First-principles data

Q: What does RPBE give for α-PbO2-type tin(IV) oxide (space group No. 60) (remark: doubtful: it includes the strain energy of another functional's geometry)?
A: The energy of formation is -1.43 eV/atom.
Measurements on SnO2 (tetragonal, P42/mnm) find a formation enthalpy of -581 kJ/mol (293 K).

Task: estimate the SevenNet-0 (machine-learned potential) result for NbMo3 (space group No. 123).
Answer: bulk modulus 239 GPa

Q: What does PBEsol give for MnCoNi2 (space group No. 47) (-1.2% strain applied along the [100] axis)?
A: The longest distance from Co to its first shell of neighbours is 2.467 Å and the mean transverse strain is 0.287 %.

Q: What does PBE+D3(BJ) give for Al2SeS (space group No. 164)?
A: The elastic constant C33 is 37.59 GPa, the elastic constant C44 is 8.86 GPa and the Poisson's ratio (Hill average) is 0.250.

Task: estimate the GFN1-xTB (tight binding) result for Ge3Sn (space group No. 12).
Answer: lowest optical phonon at the zone centre (negative if imaginary) 45.84 cm⁻¹

Q: What does PET-OMat-S (machine-learned potential) give for LaAu3SiAl (space group No. 10)?
A: The bulk modulus is 98 GPa.

Task: estimate the PBE result for MoRu (space group No. 187) (-0.8% (0001) biaxial strain).
Answer: volume 14.6 Å³/atom

Task: estimate the RPBE result for cubic tungstia.
Answer: shear modulus (Hill average) 126.4 GPa, Young's modulus (Hill average) 320.0 GPa, elastic constant C11 600.6 GPa, elastic constant C12 40.54 GPa and elastic constant C44 69.38 GPa

Task: estimate the LAK result for LiPbH3 (space group Pm-3m) (on the lattice of LiBaH3).
Answer: bulk modulus 23 GPa

Task: estimate the TPSS result for Pt3Fe (space group No. 65).
Answer: density of states within about 0.2 eV of the Fermi level 0.939 states/eV per atom, mean Fermi velocity 3.881 10⁵ m/s, spin polarisation near the Fermi level -33.65 % and largest spin moment on one atom 3.126 μB
When Pt3Fe (phase not stated) is measured, the ordered moment is 3.3 μB (for Fe).

Task: estimate the LDA result for ScZnInO4 (space group No. 160) (+2% (0001) biaxial strain).
Answer: volume 12.5 Å³/atom

Q: What does PBEsol give for Ta3Ru2 (space group No. 123) (+1% (100) biaxial strain)?
A: The volume is 15.9 Å³/atom.